DFT results

CdBa2TeO6 (No. 225), (110) slab, 5.9 Å thick by hybrid DFT (HSE06) => mean nearest-neighbour distance 2.099 Å, distance between the top and bottom atomic planes of the slab 5.135 Å, shortest interatomic distance 1.850 Å
Sn, (110) film, thickness ≈ 8 Å, Ge substituted for the outermost Sn by DFT (PBEsol) => mean nearest-neighbour distance 2.956 Å, thickness t measured between outermost atomic centres 7.016 Å, substituent–host nearest-neighbor distance in the film 2.798 Å
Bi2CdCa2 (No. 36), (010) slab, 17.5 Å thick by hybrid DFT (HSE06) => mean nearest-neighbour distance 3.052 Å, distance between the top and bottom atomic planes of the slab 15.57 Å, shortest interatomic distance 2.902 Å
Ba4SiGe (R-3m), (11-20) surface, 11.1 Å film by DFT (r2SCAN) => mean nearest-neighbour distance 3.319 Å, distance between the top and bottom atomic planes of the slab 8.420 Å, shortest interatomic distance 3.284 Å
Sc3Cu4Si2 (P-62m), (10-10) surface, 5.5 Å film by DFT (r2SCAN) => mean nearest-neighbour distance 2.514 Å, distance between the top and bottom atomic planes of the slab 4.446 Å, shortest interatomic distance 2.445 Å
InBa2O3F (No. 129), (100) slab, 10.4 Å thick by DFT (r2SCAN) => mean nearest-neighbour distance 2.302 Å, distance between the top and bottom atomic planes of the slab 8.595 Å, shortest interatomic distance 2.058 Å
Al3ZnTi2 (No. 65), (100) slab, 7.7 Å thick by DFT (r2SCAN) => mean nearest-neighbour distance 2.718 Å, distance between the top and bottom atomic planes of the slab 5.811 Å, shortest interatomic distance 2.697 Å
HfScP2 (No. 166), (10-10) slab, 4.2 Å thick by DFT (r2SCAN) => mean nearest-neighbour distance 2.570 Å, distance between the top and bottom atomic planes of the slab 3.096 Å, shortest interatomic distance 2.529 Å
GaHfSc2 (No. 123), (110) slab, 9.0 Å thick by DFT (r2SCAN) => mean nearest-neighbour distance 2.918 Å, distance between the top and bottom atomic planes of the slab 7.070 Å, shortest interatomic distance 2.882 Å
Cu2P, (111) film, thickness ≈ 12 Å, Pd substituted for the outermost Cu by DFT (PBEsol) => mean nearest-neighbour distance 2.329 Å, thickness t measured between outermost atomic centres 10.81 Å, substituent–host nearest-neighbor distance in the film 2.332 Å
Zr2TaFe (P4mm), (110) surface, 8.8 Å film by DFT (r2SCAN) => mean nearest-neighbour distance 2.668 Å, distance between the top and bottom atomic planes of the slab 6.709 Å, shortest interatomic distance 2.450 Å
CdPo (F-43m), (110) surface, 7.1 Å film by DFT (r2SCAN) => mean nearest-neighbour distance 2.882 Å, distance between the top and bottom atomic planes of the slab 5.176 Å, shortest interatomic distance 2.874 Å